Task: estimate the r²SCAN result for B at the coincidence interface of Mo(110) with N-terminated wurtzite AlN(000-1) (substituting on the most open Mo site, one solute atom per 0.84 nm², matched at 6:5 surface cells, rotated by 19.5°, AlN strained by 1.4% and -0.6%) (remark: not checked against measurements; an idealized interface, with no sites tried inside the AlN).
Answer: segregation energy from an interstitial site in bulk Mo (negative if bound) 0.25 eV

Task: estimate the r2SCAN+rVV10 result for a 4-layer stack of InSe in AbbA BaaB AccA CaaC stacking (site letters run upward through the stack, cations lowercase and anions uppercase).
Answer: lattice constant (fixed at the lone layer's) 4.005 Å

Task: estimate the LAK on r2SCAN geometries result for an In atom (neighbours O at 2.05, 2.11, 2.12, 2.16 and 2.23 Å; nearest metal In at 3.28 Å; 4.94 Å from the defect) at an O vacancy (charge +1; the missing O was bonded to 1 In and 2 Zn; nearest metals In at 1.9 Å, Zn at 2.4 Å, Zn at 2.7 Å, Ga at 3.2 Å and Ga at 3.4 Å) in low-density non-crystalline InGaZnO4 (mass density 4.75 g/cm³) (remark: a learned potential made the glass; this form is never the stable one in HSE06).
Answer: net s spin on the atom (in its PAW sphere) 0.006 electrons, net p spin on the atom (in its PAW sphere) 0.000 electrons and net d spin on the atom (in its PAW sphere) 0.000 electrons

Task: estimate the ωB97M-V without VV10//ωB97X-D3(BJ) result for gaseous Ru(EtCp)Et(CO) (name: carbonyl(ethyl)(ethylcyclopentadienyl)ruthenium).
Answer: dipole moment 2.33 D

Q: What does HSE06 on r2SCAN geometries give for a Ga atom (bonded to 5 O; 2.95 Å from the defect) at an O vacancy holding two H (charge 0; as two H on metals; the missing O was bonded to 1 In and 2 Ga; nearest metals Ga at 1.9 Å, Ga at 2.0 Å, In at 2.2 Å, In at 3.2 Å and Ga at 3.2 Å) in amorphous In-Ga oxide (In:Ga = 1:1) (remark: such values missed their lab check; a learned potential made the glass)?
A: The quadrupole coupling C_Q of ⁷¹Ga is -11.9 MHz.

Q: What does TASK give for interstitial H near the interface of nitrided SiO2 on the polar faces of 4H-SiC (1.9 Å into the amorphous SiO2 from interface 1, the Si face, (0001), of 4H-SiC against nitrided SiO2, bonded to 1 N at charge +1, bonded to 1 Si at charge -1) (remark: one site in one model; shallow levels aren't counted)?
A: The stable charge with the Fermi level at the VBM of 4H-SiC is 1 e and the stable charge with the Fermi level at the CBM of 4H-SiC is -1 e.

Q: What does r2SCAN+rVV10//rev-vdW-DF2 give for F atom transfer from adsorbed SiFN(CH3)2 to the Si-terminated CoSi2(111) surface, leaving SiN(CH3)2* (remark: the same calculation in rev-vdW-DF2 missed its lab check)?
A: The activation barrier from the adsorbed reactant is 0.93 eV.

Task: estimate the rev-vdW-DF2//r2SCAN+rVV10 result for the reaction [C5H7O2]* + HfCl4 → Cl* + [C5H7O2]HfCl3 at a full inhibitor layer of acetylacetone (enol) (bound by Hacac + NH2* → C5H7O2* + NH3; 3.4 per nm²), less one molecule per cell, on NH2/NH-terminated amorphous Si3N4 (4.3 NH2/nm², 4.3 NH/nm²) (surface cell area 1.16 nm²) (remark: not checked against measurements; an unconfirmed saddle; its edge-sharing tetrahedra may be unusually reactive; one patch of a glass that a learned potential made; the slab has a lower form).
Answer: transition-state energy (relative to the separated reactants) 0.63 eV and activation barrier (from the adsorbed state) 1.98 eV

Task: estimate the transition-state theory on r2SCAN+rVV10 result for an isolated Co adatom on the clean (010) surface of NiSi (space group Pnma, shortest axis b) (remark: this method missed its lab check on barriers; functionals disagree on its spin; the thin slab distorts; the surface is metastable, as it has a lower form).
Answer: rate per path of hopping in the easiest direction (25 °C) 4.3e-08 s⁻¹, rate per path of hopping in the easiest direction (100 °C) 0.00051 s⁻¹, rate per path of hopping in the easiest direction (250 °C) 23 s⁻¹ and rate per path of hopping in the easiest direction (400 °C) 8600 s⁻¹

Q: What does rev-vdW-DF2 give for SiH on Rh(211) (supercell area of 1.07 nm²) (remark: at best metastable in rev-vdW-DF2)?
A: The mean formation energy per adsorbate (16.9 per nm², against SiH4(g) and H2(g)) is -1.19 eV.

Task: estimate the ωB97M-V//ωB97X-D3(BJ) result for gaseous RuI2(CO)2 (name: dicarbonyldiiodoruthenium).
Answer: I 5p share of the orbital emptied by vertical ionization 76 %, Ru 4d share of the orbital emptied by vertical ionization 22 % and root-mean-square radius of the orbital emptied by vertical ionization 2.6 Å

Q: What does LAK on r2SCAN geometries give for an O vacancy (charge +1; the missing O was bonded to 3 Ga; nearest metals Ga at 1.8 Å, Ga at 1.8 Å, Ga at 2.6 Å, Ga at 3.5 Å and Ga at 3.5 Å) in Ga-Zn-O in the amorphous phase (Ga:Zn at. ratio 2:1) (remark: not checked against measurements; a learned potential made the glass; this form is never the stable one in HSE06)?
A: The standard deviation of the whole ESR pattern from In, Ga and H hyperfine splittings is 98.2 mT, the standard deviation of the whole ESR pattern from In, Ga and H hyperfine splittings (without the nucleus that adds most) is 9.2 mT and the participation ratio of the spin (as a share of a cell of about 170 atoms) is 0.033.

Task: estimate the r2SCAN with semicore states result for a Zn atom (bonded to 5 O at 1.94 to 2.11 Å) in amorphous In-Zn oxide (In:Zn = 1:2) (defect-free, quenched sample 1) (remark: such values missed their lab check; a learned potential made the glass).
Answer: quadrupole coupling C_Q of ⁶⁷Zn 11.8 MHz

Q: What does r²SCAN give for the point defect F(i) in zincblende AlAs in F-43m, cubic (lowest-energy state along the hop path) (remark: not checked against measurements)?
A: The lowest principal value of the elastic dipole (positive if it expands the crystal) (charge -1, Fermi level at the valence band top) is 0.2 eV, the middle principal value of the elastic dipole (positive if it expands the crystal) (charge -1, Fermi level at the valence band top) is 2.9 eV and the highest principal value of the elastic dipole (positive if it expands the crystal) (charge -1, Fermi level at the valence band top) is 3.8 eV.

Task: estimate the scalar-relativistic r2SCAN result for a free pair of neutral sodium and tin atoms (for the lowest-energy unrestricted determinant found).
Answer: expectation value of S² (0.25 Å apart) 0.75, expectation value of S² (0.3 Å apart) 0.75, expectation value of S² (0.35 Å apart) 0.75, expectation value of S² (0.4 Å apart) 0.76, expectation value of S² (0.45 Å apart) 0.76 and expectation value of S² (0.5 Å apart) 0.76

Q: What does transition-state theory on rev-vdW-DF2//r2SCAN+rVV10 give for the reaction [C2F3O2]* + MoCl5 → Cl* + [C2F3O2]MoCl4* at a full inhibitor layer of CF3COOH (bound by CF3COOH → C2O2F3* + ½ H2; 5.6 per nm²) on bare TiN(100) (1.78 nm² cell, gas at 10 Pa) (remark: not checked against measurements; from a constrained structure, not a true saddle; with estimated vibrations)?
A: The log10 of the rate constant of the reaction from the adsorbed state in s⁻¹ (400 °C) is -21.6.